DFT results

## gaseous YCl2(SH)⁺, doublet, cation of: dichloro(sulfanyl)yttrium
ωB97X-D3(BJ) results
highest Hirshfeld spin population on one Cl atom: 0.14
Hirshfeld spin population on the sulfanyl ligand: 0.84

## amorphous In-Ga-Zn oxide (In:Ga:Zn = 3:1:1), Zn atom (bonded to 4 O; 3.62 Å from the defect) at an O vacancy (charge +2; the missing O was bonded to 3 In and 1 Ga; nearest metals Ga at 2.1 Å, In at 2.5 Å, In at 2.5 Å, In at 2.7 Å and In at 3.3 Å)
HSE06 on r2SCAN geometries results
remark: such values missed their lab check; a learned potential made the glass
quadrupole coupling C_Q of ⁶⁷Zn: 31.8 MHz